[r2SCAN meta-GGA] BeCdGe2P4(001) slab (No. 82), terminated by half a layer of P, with CdGe beneath and, on the other side, terminated by half a layer of P, with BeGe beneath: mean E_surf = 0.94 J/m^2, E − E_VBM of occupied surface states = 0.17 eV, surface LUMO depth below the bulk conduction band minimum = 0.59 eV, isotropic part of the mean tensile surface stress = 1.2 N/m
[r2SCAN meta-GGA] Gd2GeO5(10-1) slab (No. 14), O-terminated, with O and O beneath, from the bulk band edges: E_vac − E_CBM = 2.1 eV
[r2SCAN+rVV10] MgCdSn2P4(001) slab (No. 82), terminated by half a layer of P, with CdSn beneath, from the bulk band edges: ionization potential = 5.6 eV
[r2SCAN meta-GGA] ZrCr5P3(10-1) slab (No. 11), Zr-terminated, with 2 Cr beneath: sphere-integrated magnetic moment of the topmost chromium atoms = 3.17 Bohr magnetons
[r2SCAN+rVV10 with HSE06 band edges] monoclinic InSe, point defect Cl_{Se}: (0/+) level's depth below the conduction band minimum = 0.02 eV
[r2SCAN meta-GGA] GdCoSi3(001) slab (No. 107), Gd-terminated, with Si beneath: electron work function = 2.8 eV
[r2SCAN+rVV10] K3DyAs2S8(11-1) slab (No. 15), terminated by half a layer of K, with half a layer of K, half a layer of K and S beneath, from the bulk band edges (remark: 4f levels left out): ionization potential = 4.4 eV
[r2SCAN with HSE06 band edges] tetragonal Zn2TiO4, point defect Nb_{Ti} (remark: further charges may be stable): ZPL energy for hole capture by the 0 charge state = 3.52 eV, reorganisation energy λ for hole capture by a centre of charge 0 = 0.88 eV, average phonon energy ⟨ħω⟩ for hole trapping at a defect of charge 0 = 65 meV, lower bound on the Huang–Rhys factor S for hole capture in charge state 0 = 13.6, classical activation energy for non-radiative capture of a hole by the defect with charge 0 = 1.99 eV, peak photon energy emitted if hole capture by the 0 charge state is radiative = 2.65 eV
[r2SCAN meta-GGA] Zr8Si(110) slab (No. 139), Zr-terminated, with 2 Zr beneath: electron work function = 4.0 eV
[HSE06 hybrid DFT] zircon-type HfSiO4, (P_{Si}–v_{Hf}) defect complex (remark: the host may rearrange around P_Si–v_Hf(+1); P_Si–v_Hf can rearrange into a lower defect): pairing energy for P_{Si}^• + v_{Hf}^× ⇌ (P_{Si}–v_{Hf})^• (positive if bound) = 0.56 eV
[r2SCAN meta-GGA] c-Si, (B_{Si}–N_{Si}) defect complex: lowest total energy found for defects 3.85 Å apart minus that of the nearest pair in the 0 charge state = 0.11 eV, lowest total energy found for defects 4.52 Å apart minus that of the nearest pair in the 0 charge state = 0.28 eV, lowest total energy found for defects 5.45 Å apart minus that of the nearest pair in the 0 charge state = 0.37 eV
[r2SCAN meta-GGA] wurtzite GaN (No. 186), (Ge_{Ga}–Li_{Ga}) defect complex: lowest total energy found for defects 4.5 Å apart minus that of the nearest pair in the -1 charge state = 0.33 eV
[r2SCAN+U+rVV10] Ga2TiF6 (No. 164): layer strain upon isolation from the bulk = 0.7 %, centre-to-centre layer separation in the crystal = 5.97 angstrom, shortest interlayer contact = 3.27 angstrom
[r2SCAN+rVV10 with HSE06 band edges] chalcopyrite AgGaSe2 (No. 122), point defect Ga_{i} (remark: further charges may be stable): no. of unpaired electrons for defect charge +3 = 0.00, no. of unpaired electrons for defect charge +2 = 1, no. of unpaired electrons for defect charge +1 = 0.00
[HSE06 hybrid DFT] ZB GaAs, (S_{As}–Se_{As}) defect complex (remark: shallow levels aren't counted): q_max (most positive stable charge) = 2 e
[PBE0] polar orthorhombic HfO2 (No. 29), (La_{Hf}–Si_{Hf}) defect complex (remark: the host may rearrange around La_Hf–Si_Hf(+1)): (0/+) level relative to the valence band maximum = 0.97 eV